| compound | system | functional | theoretical Eg^dir [eV] |
|---|---|---|---|
| tetragonal barium tetrafluorostannate | two-dimensional (2D) nanosheet, 2 layers | PBE+D3(BJ) | 3.410 |